When Cs₃K(TeO₃)₂ (P3̄m1, no. 164) is calculated with r²SCAN+rVV10, the vertical energy gap from the conduction band edge to the next band up is 1.13 eV, the minimum splitting between the top two valence bands near the VBM is 0.00 eV, the lowest hole effective mass in any crystal direction is 2.44 mₑ, the hole effective mass in the heaviest direction is 18.83 mₑ, the energy separation between the VBM and the opposite-spin valence band edge is 0.00 eV and the splitting between the top two valence bands at the VBM is 0.20 eV.
Measurements on SiC (alpha, wurtzite, P63mc) find a hole mass of 1 m_e (300 K). When carborundum (SiC) (Cmc2₁, no. 36) is calculated with DFT (r2SCAN), the vertical energy gap from the conduction band edge to the next band up is 0.55 eV, the minimum splitting between the top two valence bands near the VBM is 0.04 eV, the lowest hole effective mass in any crystal direction is 0.36 mₑ, the hole effective mass in the heaviest direction is 2.05 mₑ, the energy separation between the VBM and the opposite-spin valence band edge is 0.00 eV and the splitting between the top two valence bands at the VBM is 0.11 eV.